{"compound": "dried amorphous SiO2, with strained, exposed Si and 1.4 free OH per nm²", "system": "C atom (bonded to 2 H and 2 C; C-C 1.52 to 1.53 Å; one of 2 alike) of intact adsorbed HexSH, coverage 0.69 per nm²", "method": "PBEsol ΔSCF on r2SCAN+rVV10 geometries", "remark": "its lab check passed, but had no case like this; one small patch, and a learned potential made the glass; the surface is metastable, as it has a lower form", "C 1s core-electron binding energy (CEBE) from the adsorbate-free substrate's vacuum level on a scale anchored to one measured line [eV]": 290.24}
{"compound": "bare Ru(0001)", "system": "C atom (bonded to 3 H and C; one of 2 alike) of intact adsorbed AlMe2(OiPr), coverage 0.99 per nm²", "method": "PBEsol ΔSCF on r2SCAN+rVV10 geometries", "remark": "its lab check passed, but had no case like this; at best metastable, as a reacted form is lower", "C 1s BE (vs. E_F, one-point calibration to experiment) [eV]": 284.67}